r²SCAN run on CaH2P2O7(112) (C2/c, #15), terminated by H over O, O, O and H, from the bulk band edges finished: ionization potential = 8.11 eV
r²SCAN run on orthorhombic Ca2Si(001), terminated by Ca over Si, from the bulk band edges finished: ionization potential = 2.61 eV
HSE06 run on Sc2S3 (scandium sulfide) (R-3, #148), (10-11) surface, terminated by a half layer of Sc over S and S, from the bulk band edges finished: ionization potential = 6.17 eV
HSE06 run on MgCd3Te4 (I-42m), (001) surface, ending in half a plane of Cd over 2 Te, from the bulk band edges finished: ionization potential = 5.75 eV
r²SCAN run on zincospiroffite (Zn2Te3O8), (111) surface, terminated by Te over ZnO3, from the bulk band edges finished: ionization potential = 6.48 eV
r2SCAN+U run on cubic NiRbF3(110), terminated by a half layer of F over RbNiF, from the bulk band edges finished: ionization potential = 8.28 eV
r2SCAN+rVV10 run on W2MoSe2S4 (P-6m2), (0001) surface, ending in S over W, S and Se, from the bulk band edges finished: ionization potential = 5.35 eV
HSE06 run on NiV2O6·4H2O(001) (C2/c, #15), terminated by H over O (out of VO2H2), O, VOH2 (out of VO2H2) and 2 O, from the bulk band edges finished: ionization potential = 8.30 eV
r²SCAN run on Yb2MgS4 (ytterbium magnesium sulfide) (Fd-3m, #227), (110) surface, terminated by a half layer of YbS2 over YbMgS2, from the bulk band edges finished: ionization potential = 5.26 eV
HSE06 run on La3MoN5 (I4/mcm), (100) surface, ending in La over 2 N, from the bulk band edges finished: ionization potential = 2.13 eV
HSE06 run on HfS3 (hafnium sulfide) (P21/m, #11), (001) surface, terminated by 2 S over Hf, from the bulk band edges finished: ionization potential = 6.56 eV
r²SCAN run on Li2O (Fm-3m), (111) surface, ending in Li over O, from the bulk band edges finished: ionization potential = 4.12 eV
HSE06 run on BaPd2Se4 (barium palladium selenide) (P21/m, #11), (201) surface, terminated by Se (out of BaPdSe) over 3 Se, BaPd (out of BaPdSe) and 2 Pd, from the bulk band edges finished: ionization potential = 5.35 eV
HSE06 run on anti-Ruddlesden–Popper Ba4As2O(101) (I4/mmm, #139), terminated by Ba over As, from the bulk band edges finished: ionization potential = 2.41 eV
r2SCAN+U run on MnP2O7 (P21/c), (010) surface, ending in O over O, from the bulk band edges finished: ionization potential = 8.94 eV
HSE06 run on ZrCuSiAs-type MnLaAsO(101), terminated by La over MnO, from the bulk band edges finished: ionization potential = 3.03 eV
HSE06 run on TlNO3-III(100), terminated by 2 O over N, from the bulk band edges finished: ionization potential = 7.59 eV
r²SCAN run on MgCrO4 (magnesium chromium oxide) (C2/m, #12), (001) surface, terminated by 2 O over Mg, from the bulk band edges finished: ionization potential = 7.69 eV
HSE06 run on CsNiBr3 (cesium nickel bromide) (P63/mmc, #194), (10-11) surface, terminated by 0.5 Br (out of 2 Br) over a half layer of Ni, 1.5 Br (out of 2 Br) and CsBr, from the bulk band edges finished: ionization potential = 7.46 eV
r2SCAN+rVV10 run on C5H10CuO6(10-1) (P21, #4), terminated by H (out of H3O4) over H2O4 (out of H3O4) and H, from the bulk band edges finished: ionization potential = 5.83 eV
HSE06 run on ordered WSe1.5S0.5(0001) (P-6m2, #187), terminated by S over W, from the bulk band edges finished: ionization potential = 5.29 eV
r2SCAN+rVV10 run on CsCdAuS2 (cesium cadmium gold sulfide) (Cmme, #67), (111) surface, terminated by a half layer of Cs over a half layer of Au, a half layer of Cs and Cd, from the bulk band edges finished: ionization potential = 4.43 eV
r²SCAN run on LaFeN2 (lanthanum iron nitride) (P3121, #152), (10-10) surface, terminated by N over LaFe, from the bulk band edges finished: ionization potential = 3.83 eV
r²SCAN run on Ba2ZnN2 (barium zinc nitride) (I4/mmm, #139), (101) surface, terminated by Ba over N, from the bulk band edges (remark: The ionisation energy lies outside the usual range, so it may be wrong) finished: ionization potential = 1.66 eV